{"compound": "single Cu atom adsorbed on a suspended 2H-WS2 monolayer", "method": "HSE", "remark": "such sites, shapes and spins missed their lab check", "vertical height of Cu above the outermost atomic layer of the monolayer, charge state 0 [Å]": 1.45, "Bader charge of the Cu atom in charge state 0 [e]": 0.34, "μ_spin, net, at charge -1 [μ_B]": 0.0, "shortest Cu–S bond length, charge state -1 [Å]": 2.46, "vertical height of Cu above the outermost atomic layer of the monolayer, charge state -1 [Å]": 1.73, "Bader charge of the Cu atom in charge state -1 [e]": 0.15}
{"compound": "single Cu atom adsorbed on a suspended 2H-MoSe2 monolayer", "method": "HSE", "remark": "such sites, shapes and spins missed their lab check", "vertical height of Cu above the outermost atomic layer of the monolayer, charge state 0 [Å]": 1.37, "Bader charge of the Cu atom in charge state 0 [e]": 0.34, "μ_spin, net, at charge -1 [μ_B]": 0.0, "shortest Cu–Se bond length, charge state -1 [Å]": 2.53, "vertical height of Cu above the outermost atomic layer of the monolayer, charge state -1 [Å]": 1.76, "Bader charge of the Cu atom in charge state -1 [e]": 0.11}